Crystal  Space group  System  Functional  Remark  Substitution energy [eV]
MoSi2-type Ti$_{2}$Pd  I4/mmm, no. 139  Ag substituting for Ti, 1 in 18  r2SCAN+D3(BJ)+SOC  doubtful: it includes the strain energy of another functional's geometry  1.35
ZrMn$_{6}$GaGe$_{5}$  P$\bar{6}$m2, no. 187  Al substituting for Ge (site 4 of 4), 1 in 15  r2SCAN+rVV10  -  0.16